Computed values

At the HSE06 level, BiZrO4 in P-1 shows a computed band gap E_g of 2.51 eV.
At the vdW-DF-cx level, Bi₄Se₃Te₃ in R3m, rhombohedral shows a computed band gap E_g of 0.13 eV.
According to r²SCAN+rVV10, AuPrSb₂ in P4/nmm, tetragonal (remark: 4f levels left out) has a computed band gap E_g of 0.00 eV.
At the r²SCANh level, Ag7PbCd4Ge4S16 in P1 shows a computed band gap E_g of 0.55 eV.